Simulation summary

Within DFT-r2SCAN, YMg2MnH8 [P-3m1] is found to have an average Bader volume of Y of 14.8 Å3, an average Bader volume of Mg of 5.3 Å3, an average Bader volume of Mn of 11.5 Å3 and an average Bader volume of H of 8.1 Å3.
FeSnOS [P4/nmm] was studied in DFT-r2SCAN, where its average QTAIM charge of Fe equals 1.36 e, its average QTAIM charge of Sn equals 1.02 e, its average QTAIM charge of O equals -1.32 e and its average QTAIM charge of S equals -1.06 e.
CrCoNi [Imm2] was studied in DFT-r2SCAN, where its worst-axis resistivity scaling figure of merit ρ_0 × λ equals 18.7 ×10⁻¹⁶ Ω m².
La3Ag4Au2 [C2/m] was studied in DFT-r2SCAN, where its bulk modulus B_0 equals 66 GPa.